1. Mg2BiN (R-3m): hybrid DFT (HSE06) magnetic moment 0.00 μB per atom
2. stannite Cu2ZnSiTe4 (I-42m): HISS band gap calculated with HISS 1.31 eV, computed Eg^dir − Eg (HISS) 0.13 eV; vs observed: band gap 1.47 eV (tetragonal)
3. NaCaMgFeSi4O12 (C2), (1 1 0) slab: r²SCAN+U surface energy γ 0.99 J/m^2
4. In3Se2S2 (C2/m): r²SCAN+rVV10 crystallographic density Dx 5.72 g cm⁻³, energy above the convex hull of competing phases 32 meV/atom, E_coh 3.47 eV per atom, density of states at the Fermi level 0.17 per eV per atom
5. tsumoite (BiTe): rev-vdW-DF2 crystallographic density Dx 8.01 g cm⁻³, energy above the convex hull of competing phases 4 meV/atom, density of states at the Fermi level 0.03 per eV per atom; vs observed: density 8.23 g/cm³ (tsumoite)
6. MgRuSn2 (Cmcm): DFT (r2SCAN) mean atomic volume 19.8 A^3/atom
7. Y2Cu2In (P4/mbm): DFT (r2SCAN) mean atomic volume 21.1 A^3/atom
8. Sr4Hg3Tl (I4/mmm): DFT (r2SCAN) formation energy -0.57 eV per atom